Simulation summary

PtPdS₄ (platinum palladium sulfide), atomically thin sheet, +1.5% in-plane biaxial strain by rev-vdW-DF2 → electron effective mass m* 0.42 mₑ
ordered SrZr₀.₅Hf₀.₅O₃ (space group P4/mmm, no. 123), at 4 GPa by PBEsol → electron effective mass m* 0.47 mₑ
ordered Rb₀.₅Li₀.₅TaO₃ (space group Amm2, no. 38), (001) biaxial strain, ε∥ = -3%, ε⊥ = 0 by PBE → electron effective mass m* 0.47 mₑ
GeSi₂O₆ (space group C222, no. 21), uniaxial [100] strain of +1% by GLLB-SC → electron effective mass m* 0.59 mₑ
BiCl₃ (bismuth chloride), atomically thin sheet by PBEsol → electron effective mass m* 0.74 mₑ
ZrSi₂O₆ (space group C222, no. 21) by PBE → electron effective mass m* 0.64 mₑ
ordered Hf₀.₅Zr₀.₅GeO₄ (space group C2/m, no. 12), uniaxial [010] strain of +1.5%, laterally clamped by r2SCAN → electron effective mass m* 0.34 mₑ
CaZn2P2 (space group P-3m1), -0.75% biaxial strain in the (11-20) plane by PBE+D3 → electron effective mass m* 0.33 mₑ
In₃Ga₂AlP₆ (indium gallium aluminum phosphide) (space group P3m1, no. 156) by PBEsol → electron effective mass m* 0.10 mₑ
ScPb2TaO6 (space group Amm2) by vdW-DF (remark: doubtful) → electron effective mass m* 0.44 mₑ
Ba₂BiTaS₆ (barium bismuth tantalum sulfide) (space group Fm-3m, no. 225) by LDA → electron effective mass m* 0.58 mₑ
ordered Mg₀.₄Cd₀.₄Hg₀.₂S (space group R3m, no. 160) by PBE+D3(BJ) → electron effective mass m* 0.14 mₑ
ScAlO₃ (scandium aluminum oxide) (space group R-3, no. 148) by r2SCAN → electron effective mass m* 2.55 mₑ
La3AgSiS7 (space group P63), -1.5% biaxial strain in the (0001) plane, other dimensions held by PBE+D3(BJ) → electron effective mass m* 0.91 mₑ
ordered Sn₀.₂₅Si₀.₇₅O₂ (space group Cmmm, no. 65) by PBEsol → electron effective mass m* 0.35 mₑ
CdSn₂O₃ (cadmium tin oxide) (space group C2/m, no. 12), uniaxial [010] strain of -2.4% by PBE → electron effective mass m* 0.39 mₑ